Crystal	Symmetry	Case	Theory	Result
AlTe	C2/m	ultrathin sheet, 1 ML	r²SCAN+D3(BJ)	nearest-neighbor distance averaged over all atoms 2.604 angstrom; vertical height h between the lowest and highest atoms 5.654 angstrom; unit cell dimension a 4.094 angstrom; b-axis length 23.57 angstrom
(110)-oriented Mg5Rh4Pd surface	P4/mmm	slab thickness = 8.8 Å	r2SCAN meta-GGA	nearest-neighbor distance averaged over all atoms 2.646 angstrom; film thickness measured between the outermost atomic centers 6.780 angstrom; minimum interatomic distance 2.606 angstrom
(110)-oriented Ti2CoIn surface	C2/m	slab thickness = 9.0 Å	r2SCAN meta-GGA	nearest-neighbor distance averaged over all atoms 2.447 angstrom; film thickness measured between the outermost atomic centers 7.919 angstrom; minimum interatomic distance 2.193 angstrom
Hf3ZnO	Cmcm	(110) surface, 6.4 Å film	r2SCAN meta-GGA	nearest-neighbor distance averaged over all atoms 2.277 angstrom; film thickness measured between the outermost atomic centers 5.256 angstrom; minimum interatomic distance 2.097 angstrom
RbReO4	I41/a	(001) surface, 13.0 Å film	HSE06 hybrid DFT	nearest-neighbor distance averaged over all atoms 1.928 angstrom; film thickness measured between the outermost atomic centers 11.81 angstrom; minimum interatomic distance 1.714 angstrom
(001)-oriented Ti3CuAl2 surface	P2/m	slab thickness = 20.5 Å	r2SCAN meta-GGA	nearest-neighbor distance averaged over all atoms 2.726 angstrom; film thickness measured between the outermost atomic centers 18.58 angstrom; minimum interatomic distance 2.656 angstrom
(001)-oriented KGaSe2 surface	C2/c	slab thickness = 16.1 Å	HSE06 hybrid DFT	nearest-neighbor distance averaged over all atoms 2.616 angstrom; film thickness measured between the outermost atomic centers 14.77 angstrom; minimum interatomic distance 2.244 angstrom
Au8Sb	-	film, in (110) orientation,, ~13 Å thick, outermost Au replaced by Cu	DFT (PBEsol)	nearest-neighbor distance averaged over all atoms 2.634 angstrom; vertical height h between the lowest and highest atoms 9.745 angstrom; distance from a substituent to the closest unsubstituted atom of the slab 2.553 angstrom
CaIr2In7	I4/mmm	(100) surface, 9.1 Å film	r2SCAN meta-GGA	nearest-neighbor distance averaged over all atoms 2.806 angstrom; film thickness measured between the outermost atomic centers 7.678 angstrom; minimum interatomic distance 2.583 angstrom
TaNb2VN4	P3m1	(11-20) surface, 4.3 Å film	DFT (PBEsol)	nearest-neighbor distance averaged over all atoms 2.041 angstrom; film thickness measured between the outermost atomic centers 2.780 angstrom; minimum interatomic distance 1.937 angstrom
(11-20)-oriented SrPdSb surface	P-6m2	slab thickness = 4.5 Å	r2SCAN meta-GGA	nearest-neighbor distance averaged over all atoms 2.736 angstrom; film thickness measured between the outermost atomic centers 3.147 angstrom; minimum interatomic distance 2.585 angstrom
(110)-oriented ZnO surface	I4cm	slab thickness = 9.0 Å	HSE06 hybrid DFT	nearest-neighbor distance averaged over all atoms 1.897 angstrom; film thickness measured between the outermost atomic centers 7.424 angstrom; minimum interatomic distance 1.846 angstrom